Task: estimate the HSE result for Mn on B's site in BN (F-43m) (charge 0, spin 2, about D2d symmetry, nucleus: B with 4 N at 1.56 Å, 3.62 Å from the atom with the most spin, mean of 6 alike) (remark: the ground state is unsure; in a test radical the isotropic part was over 25% off the all-electron value).
Answer: principal ¹¹B hyperfine coupling constant of smallest magnitude -0.53 MHz, boron-11 HFC principal value (second largest in magnitude) -0.54 MHz, ¹¹B principal hyperfine component A_zz (largest in magnitude) 1.12 MHz and core contribution to A_iso(¹¹B) 0.00 MHz